* missing oxygen atom in amorphous In-Ga oxide with an In-to-Ga atomic ratio of 1:2, 180-atom sample no. 2: HSE06 (relaxed in HSE06) + transition-state theory with r2SCAN prefactors (remark: a learned potential made the glass; not checked against measurements; corrected for the glass's own relaxation) common logarithm of the defect's effective diffusion coefficient in cm² s⁻¹, 100 °C, E_F = E_C, trapping at charge 0 included -23.8, common logarithm of the defect's effective diffusion coefficient in cm² s⁻¹, 200 °C, E_F = E_C, trapping at charge 0 included -19.1, common logarithm of the defect's effective diffusion coefficient in cm² s⁻¹, 300 °C, E_F = E_C, trapping at charge 0 included -16.0, common logarithm of the defect's effective diffusion coefficient in cm² s⁻¹, 400 °C, E_F = E_C, trapping at charge 0 included -13.7
* missing oxygen atom in amorphous Ga-Zn oxide with an Ga-to-Zn atomic ratio of 1:5, 150-atom sample no. 2: DD-PBE0 + transition-state theory with r2SCAN prefactors (remark: a learned potential made the glass; not checked against measurements) log10 D (cm²/s) at 100 °C, q = +2 -25.0, log10 D (cm²/s) at 200 °C, q = +2 -19.9, log10 D (cm²/s) at 300 °C, q = +2 -16.6, log10 D (cm²/s) at 400 °C, q = +2 -14.3
* H interstitial defect in amorphous InGaZnO4, cooling rate = 3 K/ps, mean over samples: HISS + transition-state theory with r2SCAN prefactors (remark: a learned potential made the glass; the activation energy is too high, to judge by measurements) common logarithm of the defect's effective diffusion coefficient in cm² s⁻¹, 100 °C, E_F = E_C, trapping at charge -1 included -19.0, common logarithm of the defect's effective diffusion coefficient in cm² s⁻¹, 200 °C, E_F = E_C, trapping at charge -1 included -15.3, common logarithm of the defect's effective diffusion coefficient in cm² s⁻¹, 300 °C, E_F = E_C, trapping at charge -1 included -12.9, common logarithm of the defect's effective diffusion coefficient in cm² s⁻¹, 400 °C, E_F = E_C, trapping at charge -1 included -11.1
* an O vacancy in amorphous In-Ga-Zn oxide (In:Ga:Zn = 1:4:1), 174-atom sample no. 6: HISS + transition-state theory with r2SCAN prefactors (remark: a learned potential made the glass; not checked against measurements; the highest saddle's energy is only estimated) log10 D (cm²/s) at 100 °C, q = +2 -29.5, log10 D (cm²/s) at 200 °C, q = +2 -23.6, log10 D (cm²/s) at 300 °C, q = +2 -19.7, log10 D (cm²/s) at 400 °C, q = +2 -17.0
* oxygen vacancy in amorphous In–Ga–Zn–O (In:Ga:Zn = 1:2:1), mean over samples: DD-PBE0 + transition-state theory with r2SCAN prefactors (remark: a learned potential made the glass; not checked against measurements) common logarithm of the defect's effective diffusion coefficient in cm² s⁻¹, 100 °C, E_F = E_C, trapping at charge 0 included -31.8, common logarithm of the defect's effective diffusion coefficient in cm² s⁻¹, 200 °C, E_F = E_C, trapping at charge 0 included -25.2, common logarithm of the defect's effective diffusion coefficient in cm² s⁻¹, 300 °C, E_F = E_C, trapping at charge 0 included -20.9, common logarithm of the defect's effective diffusion coefficient in cm² s⁻¹, 400 °C, E_F = E_C, trapping at charge 0 included -17.9
* missing oxygen atom in amorphous In-Zn oxide with an In-to-Zn atomic ratio of 1:1, 162-atom sample no. 6: r2SCAN + transition-state theory (remark: a learned potential made the glass; not checked against measurements) common logarithm of the defect's effective diffusion coefficient in cm² s⁻¹, 100 °C, E_F = E_C, trapping at charge 0 included -18.8, common logarithm of the defect's effective diffusion coefficient in cm² s⁻¹, 200 °C, E_F = E_C, trapping at charge 0 included -15.4, common logarithm of the defect's effective diffusion coefficient in cm² s⁻¹, 300 °C, E_F = E_C, trapping at charge 0 included -13.2, common logarithm of the defect's effective diffusion coefficient in cm² s⁻¹, 400 °C, E_F = E_C, trapping at charge 0 included -11.6
* oxygen vacancy in amorphous In–Ga–Zn–O (In:Ga:Zn = 3:1:1), 168-atom sample no. 7: HSE06 (relaxed in HSE06) + transition-state theory with r2SCAN prefactors (remark: a learned potential made the glass; not checked against measurements; corrected for the glass's own relaxation) log10 D (cm²/s) at 100 °C, q = +2 -12.5, log10 D (cm²/s) at 200 °C, q = +2 -10.2, log10 D (cm²/s) at 300 °C, q = +2 -8.8, log10 D (cm²/s) at 400 °C, q = +2 -7.8
* interstitial H in amorphous In-Zn-O with an In/Zn atomic ratio of 1/3, mean over samples: DD-PBE0 + transition-state theory with r2SCAN prefactors (remark: a learned potential made the glass; the activation energy is too high, to judge by measurements) log10 D (cm²/s) at 100 °C, q = +1 -19.0, log10 D (cm²/s) at 200 °C, q = +1 -15.2, log10 D (cm²/s) at 300 °C, q = +1 -12.7, log10 D (cm²/s) at 400 °C, q = +1 -11.0
* oxygen vacancy in amorphous In–Ga–Zn–O (In:Ga:Zn = 2:1:3), 162-atom sample no. 6: HSE06 + transition-state theory with r2SCAN prefactors (remark: a learned potential made the glass; not checked against measurements) log10 D (cm²/s) at 100 °C, q = +2 -18.9, log10 D (cm²/s) at 200 °C, q = +2 -15.2, log10 D (cm²/s) at 300 °C, q = +2 -12.8, log10 D (cm²/s) at 400 °C, q = +2 -11.1
* interstitial H in amorphous In-Zn-O with an In/Zn atomic ratio of 1/2, 156-atom sample no. 3: HISS + transition-state theory with r2SCAN prefactors (remark: a learned potential made the glass; the activation energy is too high, to judge by measurements; the highest saddle's energy is only estimated) log10 D (cm²/s) at 100 °C, q = +1 -20.0, log10 D (cm²/s) at 200 °C, q = +1 -16.0, log10 D (cm²/s) at 300 °C, q = +1 -13.3, log10 D (cm²/s) at 400 °C, q = +1 -11.4
* oxygen vacancy in amorphous In–Ga–Zn–O (In:Ga:Zn = 2:1:1), 171-atom sample no. 6: DD-PBE0 + transition-state theory with r2SCAN prefactors (remark: a learned potential made the glass; not checked against measurements) log10 D (cm²/s) at 100 °C, q = +2 -17.5, log10 D (cm²/s) at 200 °C, q = +2 -14.4, log10 D (cm²/s) at 300 °C, q = +2 -12.3, log10 D (cm²/s) at 400 °C, q = +2 -10.9
* oxygen vacancy in amorphous In–Ga–Zn–O (In:Ga:Zn = 4:2:3), 168-atom sample no. 1: HSE06 (relaxed in HSE06) + transition-state theory with r2SCAN prefactors (remark: a learned potential made the glass; not checked against measurements) common logarithm of the defect's effective diffusion coefficient in cm² s⁻¹, 400 °C, E_F = E_C, trapping at charge 0 included -12.1